First-principles data

ωB97M-V//PBE0-D3(BJ) predicts that the gas-phase reaction CoF2 → CoF + F (remark: spin-contaminated) has a heat of reaction, ΔH, at 298 K of 519.8 kJ mol⁻¹.